Simulation summary

RPBE//r2SCAN+rVV10 run on Ge(001)-(2×1)-H surface, reaction GaCl3(g) + H* → GaCl2* + HCl(g) (exchange with a surface group; the two bonds swap partners) at a surface Ge atom, 2.56 nm² cell (remark: not checked against measurements) finished: adsorption energy before reaction (negative if bound) = 0.12 eV, reaction energy (from the separated reactants to the separated products) = 0.24 eV, reaction energy (from the separated reactants to the adsorbed products, before desorption) = 0.38 eV, desorption energy of the gaseous product = -0.14 eV
HSE06-D3(BJ)//r2SCAN+rVV10 run on Si(111) with a full layer of F, one on each top Si atom, etch step (*Si)3Si• + CH2F2(g) → (*Si)3SiF + CH2F(g) (the dangling bond taking F from CH2F2), 1.15 nm² cell (remark: not checked against measurements) finished: adsorption energy before reaction (negative if bound) = -0.22 eV, reaction energy (from the separated reactants to the separated products) = -0.38 eV, reaction energy (from the separated reactants to the adsorbed products, before desorption) = -0.48 eV, desorption energy of the gaseous product = 0.10 eV
r2SCAN+rVV10 run on β-Si₃N₄(0001) with mixed NH₂ (6.0 per nm²) and NH (6.0 per nm²) termination, reaction N-H* + Si2Cl6 → N-Si(SiCl3)Cl2* + HCl (first ligand exchange; SiCl3 = trichlorosilyl), 1.50 nm² cell (remark: not checked against measurements) finished: adsorption energy before reaction (negative if bound) = -0.78 eV
ωB97M-V//r2SCAN+rVV10 run on fluorinated monoclinic HfO₂(-111) surface at a F coverage of 18.3 nm⁻², ligand transfer F* + AlCl(CH3)2 → Cl* + AlF(CH3)2, which hands Cl to a top Hf atom (originally bonded to 5 F and 3 O; already with 1 Cl in place of as many F), 1.31 nm² cell (remark: not checked against measurements; the starting surface has a lower form; the surface is metastable, as it has a lower form) finished: adsorption energy before reaction (negative if bound) = -1.48 eV, reaction energy (from the separated reactants to the adsorbed products, before desorption) = -0.92 eV
rev-vdW-DF2//r2SCAN+rVV10 run on clean Ge(001)-2×1, reaction PH3(g) → PH2* + H* (dissociative adsorption; PH2 goes to the Si atom and H to the Ge atom) at the two atoms of one dimer (bare Ge and bare Si), 2.56 nm² cell (remark: not checked against measurements) finished: adsorption energy before reaction (negative if bound) = -1.02 eV, reaction energy (from the separated reactants to the product) = -1.51 eV
HSE06-D3(BJ)//r2SCAN+rVV10 with a CCSD(T) cluster correction run on α-quartz SiO₂(0001) with a silanol number of 9.7 OH/nm² (all geminal), etch step (*O)2SiF(OH) + HF(g) → (*O)2SiF2 + H2O(g) (HF replacing OH), 1.44 nm² cell (remark: not checked against measurements) finished: adsorption energy before reaction (negative if bound) = -0.47 eV, reaction energy (from the separated reactants to the separated products) = 0.09 eV, reaction energy (from the separated reactants to the adsorbed products, before desorption) = -0.15 eV, desorption energy of the gaseous product = 0.24 eV
r2SCAN+rVV10 run on otherwise hydrogen-terminated 4H-SiC(000-1) surface with steps one bilayer high, reaction SiH4(g) → SiH3* + H* (dissociative adsorption; SiH3 goes to the C atom and H to the Si atom) at an atom of a step's edge and a top atom bonded to it (bare Si and bare C), 2.62 nm² cell (remark: not checked against measurements) finished: adsorption energy before reaction (negative if bound) = -0.36 eV, reaction energy (from the separated reactants to the product) = -3.11 eV
RPBE//r2SCAN+rVV10 run on Si(001)-(2×1) with H on the surrounding sites and one subsurface P atom right under the reaction site, reaction SiH2Cl2(g) → SiH2Cl* + Cl* (dissociative adsorption) at the two atoms of one dimer (bare Si and bare Si), 2.36 nm² cell (remark: not checked against measurements) finished: adsorption energy before reaction (negative if bound) = 0.21 eV, reaction energy (from the separated reactants to the product) = -0.64 eV